{"compound": "cubic antiperovskite Ba₃SnN", "system": "point defect In_Sn, 1 in every 8 substituted", "method": "GGA-PBEsol", "electronic DOS in a window of about ±0.4 eV centered on the Fermi energy [states/eV per atom]": 1.078}
{"compound": "Fe-Pt-Ni compound FePt₆Ni₅", "space_group": "Cmmm", "system": "neutral point defect V_Pt (next to 1 Fe, 7 Ni and 4 Pt), 36-atom supercell", "method": "r²SCAN", "electronic DOS in a window of about ±0.4 eV centered on the Fermi energy [states/eV per atom]": 0.816, "degree of spin polarisation around E_F [%]": -53.63, "total magnetic moment per cell [μ_B]": 30.09, "largest local spin magnetic moment μ_spin [μ_B]": 3.463}
{"compound": "PdNiGe", "space_group": "P31m", "system": "Ga substituting for Ge (next to 6 Ni and 3 Pd), 1 in 9", "method": "r²SCAN", "unit cell dimension a [angstrom]": 6.214, "length of lattice vector c [angstrom]": 3.600, "average distance from the impurity site to the 9 nearest atoms [angstrom]": 2.441, "relative change in volume per atom [%]": 0.046}
{"compound": "Ti-Rh compound TiRh", "space_group": "Cmcm", "system": "(001) surface plane, thickness t = 8.5 Å", "method": "GGA-PBEsol", "electronic DOS in a window of about ±0.2 eV centered on the Fermi energy [states/eV per atom]": 0.847}